DFT results

Crystal  Symmetry  Theory  Result
trigonal RhIrPd  P-3m1  DFT-r2SCAN  Im ε_inter at ħω = 3 eV 13; Im ε_inter at ħω = 5 eV 4.5
monoclinic RbCaPO4  P2_1/m  DFT-r2SCAN  EFG Vzz (Rb) 3.22 ×10²¹ V/m²; Rb quadrupolar asymmetry parameter ηQ 0.70; modulus of the rubidium nuclear quadrupole coupling e²Qq/h 10.4 MHz; highest-frequency Rb NQR line 5.61 MHz; EFG Vzz (Ca) 1.82 ×10²¹ V/m²; Ca quadrupolar asymmetry parameter ηQ 0.13